Calculated properties

According to DFT-PBEsol, BaCuAs (space group P63/mmc) has a formation energy of -0.77 eV per atom.
At the DFT-PBE level, EuIr2B2 (space group Fddd) shows a formation energy of -0.69 eV per atom.
At the r2SCAN+rVV10 level, BeP2O5F2 (space group I213) shows a magnetic moment of 0.00 μB per atom.
According to r2SCAN+rVV10, BaGdCuTe3 (space group Cmcm) has a shear modulus of 20 GPa and a Young's modulus of 52 GPa.
At the DFT-r2SCAN level, LaPd2Al3 (space group P6/mmm) shows a bulk modulus of 113 GPa.
According to r2SCAN+rVV10, KFeI4 (space group P-1) has a formation energy of -0.78 eV per atom.
According to DFT-HSE06, CsHgSbTe3 (space group P21/m) has a calculated band gap of 1.45 eV.
According to DFT-r2SCAN, Hf5Al3N (space group P63/mcm) has a volume of 17.6 Å³ per atom.
At the r2SCAN+U level, Rb2ScTiCl6 (space group P-3m1) shows a largest atomic moment of 1.77 μB, a magnetisation of 0.00 T and a lead of parallel spins over the best other order of -2 meV per magnetic atom.
At the DFT-PBE level, Pd6Se (space group P4/mmm) shows a magnetic moment of 0.00 μB per atom.
According to DFT-r2SCAN, NaLaEuH6 (space group P3) has a formation energy of -0.59 eV per atom.
At the r2SCAN+rVV10 level, Ba5P4 (space group Cmce) shows a bulk modulus of 39 GPa.
At the DFT-r2SCAN level, Ca4CoO5 (space group R-3m) shows a largest atomic moment of 2.56 μB, a magnetisation of 0.00 T and a lead of parallel spins over the best other order of -69 meV per magnetic atom.
At the r2SCAN+rVV10 level, PbPtTe (space group Pca21) shows a volume of 24.3 Å³ per atom.
At the DFT-r2SCAN level, Li2NiH4 (space group I4/mmm) shows a volume of 8.3 Å³ per atom.
At the HSEsol level, olivine-type Mg2SnS4 shows a volume of 21.3 Å³ per atom.
At the DFT-r2SCAN level, Y2Co2Al (space group Immm) shows a magnetic moment of 0.46 μB per atom.
At the r2SCAN+rVV10 level, RbAuCl3 (space group C2/m) shows a formation energy of -1.23 eV per atom.
According to DFT-r2SCAN, NiPdH (space group P4/mmm) has a magnetic moment of 0.24 μB per atom.
At the DFT-r2SCAN level, EuCu3O4 (space group Pm-3n) shows a formation energy of -1.45 eV per atom.
At the DFT-r2SCAN level, CeNiB4 (space group Cmmm) shows a shear modulus of 143 GPa and a Young's modulus of 346 GPa.
According to DFT-r2SCAN, anatase-type ZrO2 has a magnetic moment of 0.00 μB per atom.
According to r2SCAN+rVV10, Mn3Re2Cl14 (space group C2) has a calculated band gap of 1.28 eV.
According to DFT-r2SCAN, NaPdPtZn3 (space group P6/mmm) has a magnetic moment of 0.00 μB per atom.
According to r2SCAN+rVV10, LaAuO2(SeO4) (space group P-1) has a formation energy of -1.49 eV per atom.
At the DFT-r2SCAN level, Co2Ni5Si (space group I4/mmm) (remark: the magnetic order is undecided) shows a magnetic moment of 0.73 μB per atom.
At the r2SCAN+U level, LiFeF5 (space group C2/c) shows a magnetic moment of 0.00 μB per atom.
At the DFT-HSE06 level, Cs2SnI2Cl2 (space group I4/mmm) shows a formation energy of -1.47 eV per atom.
At the DFT-r2SCAN level, ferroelectric LiNbO3 (space group R3c) shows an electronic permittivity by r2SCAN of 4.88. As measured, it has an electronic permittivity of 4.5 (single crystal, at 1060 nm, square of refractive index at 1.06 um).
At the DFT-PBE level, Nb3PtB4 (space group Pmmm) (spin-unpolarized) shows a bulk modulus of 267 GPa.
At the r2SCAN+rVV10 level, CsSrBrCl2 (space group P4_2/mcm) shows a volume of 36.8 Å³ per atom.
At the r2SCAN+rVV10 level, FeWCl6 (space group Cc) shows a calculated least direct gap of 0.55 eV.